First-principles data

When a surface Al atom (bonded to 5 O; 1.5 Å below the adsorbate-free surface's top heavy atom) beside intact adsorbed SiHCl3 on Al$_{2}$O$_{3}$(0001) (α phase, clean surface) (coverage 0.73 per nm²) is calculated with r2SCAN ΔSCF on r2SCAN+rVV10 geometries (remark: its lab check passed, but had no case like this; at best metastable, as a reacted form is lower; a bond of the surface opens), the core-level Al 2p3/2 binding-energy shift (relative to the substrate's own line) is 0.22 eV, the initial-state part of the Al 2p3/2 shift (relative to the substrate's own line) is 0.09 eV and the final-state (screening) part of the Al 2p3/2 shift (relative to the substrate's own line) is 0.13 eV.